Simulation summary

compound & space group & theory & formation energy per atom [eV/atom] \\
\hline
PbHg2MgTe2S2 & C2, No. 5 & r2SCAN meta-GGA & -0.5 \\